Computed values

## AlBN₂ (R3m, rhombohedral)
rSCAN results
theoretical minimum direct energy gap: 4.461 eV

## AlSn₃Cu₂ (Fmm2, orthorhombic)
LDA results
remark: without LO-TO splitting
highest optical phonon frequency at Γ: 179 cm^-1